cubic Zn6ZrO8 (Fm-3m)
functional: DFT-HSE06
calculated smallest direct gap: 2.973 eV

Rb2TiCl4Br2 (I4/mmm), +0.8% biaxial strain in the (001) plane
functional: r2SCAN+rVV10
calculated smallest direct gap: 2.006 eV